Simulation summary

compound	space group	system	theory	remark	result
polar orthorhombic (Pca21) HfO2 with Ta on 12.5% of the cation sites and N on 6.25% of the anion sites	-	stress-free, one quasi-random Hf28Ta4O60N4 cell	r2SCAN	not checked against measurements	⟨ε_∞⟩ 5.05
bare cobalt(0001)	-	HfCl4 adsorbed on a full inhibitor layer of (dimethylamino)trimethylsilane (bound by SiMe3(NMe2) → SiC5H14N* + ½ H2; 2.0 per nm²), less one molecule per cell,, 1.47 nm² supercell	r2SCAN+rVV10	not checked against measurements	molecular E_ads, negative for exothermic adsorption -2.53 eV
slab of Si(100)-(2×1) with one NH2 and one H bonded to every dimer, NH2 lining one side of the row and H the other	-	etch step (*Si)2(*SiH)Si(NH2) + H2O(g) + H2O(g) → (*Si)2(*SiH)Si(OH) + H2O(g) + NH3(g) (H2O replacing NH2, with a second H2O as the proton's relay), 1.18 nm² surface cell	r2SCAN+rVV10	-	ΔE_ZPE, adsorbed reactant to TS -0.09 eV; zero-point vibrational energy (ZPVE) contribution to the transition state energy relative to isolated reactants 0.08 eV; ΔZPE for co-adsorption of both molecules prior to reaction 0.17 eV; change in zero-point energy from isolated reactants to isolated products 0.04 eV
amorphous MoO3 with 4.1 OH per nm² (a model of molybdenum's native oxide)	-	bis(acetylacetonato)dioxomolybdenum adsorbed, 1.46 nm² cell, gas at 10 Pa	transition-state theory on optB88-vdW//r2SCAN+rVV10	not checked against measurements; one patch of a glass that a learned potential made	log10 of the equilibrium fractional coverage by the intact molecule at 250 °C, ignoring reactions 0.0
CHCHCHC(C)CH* → CHCHCH* + CHCC* step on the Ni-terminated (100) facet of δ-Ni2Si, indexed with b < a < c	-	-	r2SCAN+rVV10//rev-vdW-DF2	not checked against measurements	ΔE_r (each adsorbed species calculated separately) 0.11 eV
low-density a-InGaZnO4 (ρ = 5.53 g/cm³)	-	12 O atoms (those within 4 Å of the defect) at interstitial H (charge -1; as H on metal; nearest metals Zn at 1.7 Å, In at 1.9 Å, Zn at 2.9 Å, In at 2.9 Å and In at 3.4 Å)	r2SCAN	not checked against measurements; a learned potential made the glass; usually not the lowest form at this charge; without the cell's charged background, about 0.2 eV higher per unit of positive charge	initial-state contribution to the mean oxygen 1s binding-energy shift from the same atoms in the absence of the defect -0.16 eV
Ti5Si3	P63/mcm	Ru on Ti's site, the lowest of the inequivalent sites	optB86b-vdW on r2SCAN geometries	not checked against measurements	E_sol(Ru), μ_Ru = E_bulk(Ru), μ_Ti = E_bulk(Ti) 0.04 eV
the gas-phase dissociative ionization e⁻ + RuI(CO)2 → Ru(CO)2 + I⁺ + 2 e⁻	-	-	CCSD(T)//ωB97X-D3(BJ)	not checked against measurements; includes a large, rough spin-orbit shift	thermochemical threshold at 0 K 12.94 eV
cyclo[C(CHCH3)CHCHCHCH] adsorbed on Si-terminated CoSi2(111) precovered with 16.1 Si per nm²	-	1.49 nm² cell	rev-vdW-DF2	this method missed its lab check on clean surfaces	E_ads (negative if bound) -2.03 eV
P substituting for Si at the (110) twin boundary in MnP-type NiSi	-	substituting for Si 1.0 Å from the boundary plane, one solute atom per 0.68 nm²	r2SCAN	not checked against measurements	segregation energy E_seg (zero: solute substituting in bulk NiSi, negative: bound) -0.09 eV
cubic Li3Tl	Fm-3m	-	RPBE + Boltzmann transport with electron-phonon scattering	the same calculation in r2SCAN missed its lab check on Hall coefficients for a constant mean free path	weak-field ordinary Hall coefficient at 295 K 1.86 ×10⁻¹⁰ m³/C; 295 K carrier Hall mobility (phonon scattering only) 11 cm² V⁻¹ s⁻¹
gas-phase dissociation ZnEt(tBu) → ZnEt + tBu	-	-	ωB97M-V//ωB97X-D3(BJ)	not checked against measurements	bond dissociation energy (BDE) at 0 K 2.48 eV